DFT results

Within r²SCAN+rVV10, RbGeIBr2 (space group Pmc21) is found to have a theoretical density of 4.15 g/cc and an atomization energy per atom of 2.94 eV atom⁻¹.

CaLaO(BO3) (space group P-62m) was studied in HSE06 hybrid DFT, where its computed min. direct gap equals 4.89 eV.

Within r2SCAN meta-GGA, TbBS3 (space group Pna21) is found to have a theoretical density of 4.58 g/cc and a signed distance to the hull of all other phases (positive above) of 11 meV atom⁻¹.

HgGaBSe4 (space group I-4) (start: r²SCAN) was studied in GW (G0W0@r²SCAN), where its computed band gap equals 2.2 eV.

Within r2SCAN meta-GGA, K3Sn3BiAs2 (space group Cmc21) is found to have a volume of 34 Å3/atom.

BiThO3(IO3) (space group Pbca) was studied in r2SCAN meta-GGA, where its optical permittivity ε_opt equals 5.03.

Within rev-vdW-DF2, (S2Cl2)(I2) (space group C2/c) is found to have a theoretical density of 3.14 g/cc.

Within PBEsol, from the optical spectrum, SrCa2Pd (space group Cmcm) (wavelength: 532, thickness: 10) is found to have a plasma frequency ωp of the free electrons of 2.39 eV.

BiPa2SbO8 (space group I-4m2) was studied in r2SCAN meta-GGA, where its net magnetization equals 0.0 μ_B/atom.

Zn2SiO4 phase II was studied in HSE06 hybrid DFT, where its net magnetization equals 0.0 μ_B/atom.

Within DD-r²SCANH, Mg3N2 (space group P-3m1) is found to have a computed band gap of 3.5 eV. As measured, Mg3N2 (anti-bixbyite, Ia-3) has a band gap of 2.8 eV.

NaLaSe2 (space group R-3m) was studied in HSE06 hybrid DFT, where its computed band gap equals 2.9 eV.

Within r2SCAN meta-GGA, Na3BN2 (space group C2/m) is found to have an optical permittivity ε_opt of 3.14.

Within Boltzmann transport with scattering in proportion to the density of states (r²SCAN's bands fitted to HSE06's, with spin-orbit coupling), Cs2Ni3S4 (space group Fddd) (temperature: 600, bands: hse06, doping: 21) is found to have a Seebeck coefficient α with DOS-proportional scattering at an n-type doping level of 10²¹ cm⁻³ and 600 K of -118 μV K⁻¹ and a Seebeck coefficient at 600 K and a hole concentration of 10²¹ cm⁻³ with a scattering rate proportional to the density of states of 102 μV K⁻¹.

Na8Ni3Ga4 (space group P4/nmm) was studied in r²SCAN+rVV10, where its spectral width of the hyperbolic region equals 0.00 eV, its CIELAB chroma equals 15, its L* value equals 86, its color coordinate a* equals 3, its b* (yellowness/blueness) equals 14 and its smallest principal value of ħω_p equals 3.69 eV.

Within r2SCAN meta-GGA, InPaO4 (space group R-3m) is found to have a theoretical density of 9.04 g/cc and an atomization energy per atom of 6.31 eV atom⁻¹.

ZnAlSbTe (space group Cc) was studied in r²SCAN+rVV10, where its volume equals 29 Å3/atom.

Within HSE06 hybrid DFT, MgHgAsO4 (space group P-1) is found to have a computed min. direct gap of 4.09 eV.

Within r2SCAN meta-GGA, TiBe2B2 (space group P-3m1) is found to have a theoretical density of 3.07 g/cc, a signed distance to the hull of all other phases (positive above) of 554 meV atom⁻¹, an atomization energy per atom of 5.05 eV atom⁻¹ and a N(EF) of 0.38 per eV per atom.

TlNiO3 (space group R3) was studied in r²SCAN+U, where its formation enthalpy equals -0.9 eV atom⁻¹.

FeNiSn (space group P63/mmc) was studied in r2SCAN meta-GGA, where its volume equals 14 Å3/atom.

Th4Ge3 (space group I-43d) was studied in DFT (PBEsol), where its mean linear thermal expansion coefficient at 300 K (full QHA, PBEsol) equals 8.7 10⁻⁶/K, its degree of compensation of positive thermal expansion by NTE modes at T = 300 K, calculated with PBEsol equals 0.0 % and its mismatch of mean αL(300–1000 K) with 8 × 10⁻⁶ K⁻¹ (DFT-PBEsol) equals 0.8 10⁻⁶/K.

Within r2SCAN meta-GGA, NaICl4 (space group C2/m) is found to have a volume of 29 Å3/atom.

Within r2SCAN meta-GGA, TiP (space group P63/mmc) is found to have a volume of 15 Å3/atom.

Within r²SCAN+rVV10, NaTh3Bi2Sb2 (space group R-3m) is found to have a formation enthalpy of -0.8 eV atom⁻¹.

Within DFT (PBEsol), Mg3Pd3SnSb2 (space group I-4m2) (wavelength: 633, thickness: 10) is found to have a b* (yellowness/blueness) of -9, a CIELAB chroma of 47, a flat-surface solar absorptance of 33 %, a visible light transmission (VLT) at 10 nm film thickness of 74 %, a spectral width of the hyperbolic region of 0.00 eV and a 633 nm reflectivity contrast between light polarizations of 6 points.

Within DFT (PBEsol), Sr2MgMoN4 (space group Pnma) is found to have a formation enthalpy of -1.0 eV atom⁻¹.

Within r2SCAN meta-GGA, ZrVP (space group Pnma) is found to have a formation enthalpy of -1.2 eV atom⁻¹.

Within a learned potential, quasi-harmonic to first order, on a structure that the potential relaxed and DFT didn't, CaLaON (space group F-43m) is found to have an average linear thermal expansion coefficient at 300 K (machine-learning potential) of 10.9 10⁻⁶/K, an average linear CTE (300–1000 K, MLIP) of 11.8 10⁻⁶/K, a Grüneisen parameter γ at 300 K (MLIP) of 1.59, a MLIP-predicted isochoric thermal pressure coefficient at 300 K of 3.48 MPa/K, an a-axis CTE at 300 K (MLIP) of 10.9 10⁻⁶/K and a coefficient of thermal expansion in the b direction at 300 K calculated with a machine learning interatomic potential of 10.9 10⁻⁶/K.

La2SiO4Te (space group Pbcm) was studied in DD-r²SCANH with spin-orbit coupling, where its computed band gap equals 3.6 eV.

Within DFT (PBEsol), BaMg2Ag4Ge2 (space group P4/mmm) is found to have a theoretical density of 6.95 g/cc and a N(EF) of 0.30 per eV per atom.

Within DFT (PBEsol), NaIr2O6 (space group P-31m) is found to have a net magnetization of 0.0 μ_B/atom.